Within r2SCAN+rVV10, Cs2OsBr6 in Fm-3m is found to have a volume of 32.9 Å³/atom.
C9H6N12S4Zn4 in R3m, no. 160 was studied in r2SCAN+rVV10, where its gap slope with pressure equals -2.5 meV/GPa, its calculated gap slope with log volume equals 0.07 eV, its calculated least direct gap slope with log volume equals 0.07 eV and its hydrostatic bulk modulus equals 27.2 GPa.